First-principles data

low-density amorphous InGaZnO4 (5.24 g/cm³), O atom (bonded to 1 In and 2 Ga; to 1 In, 1 Ga and 1 Zn without the defect; 2.55 Å from the defect) at an O vacancy holding one H (charge -1; as H on metal; the missing O was bonded to 1 In, 1 Ga and 1 Zn; nearest metals Zn at 1.5 Å, Ga at 1.9 Å, In at 2.2 Å, Zn at 2.7 Å and In at 3.1 Å); HSE06 on r²SCAN geometries (remark: such values missed their lab check; a learned potential made the glass; metals trap two of the electrons, and in HSE06 such forms are almost never as stable as charge +1); ¹⁷O NMR quadrupolar coupling parameter C_Q 5.48 MHz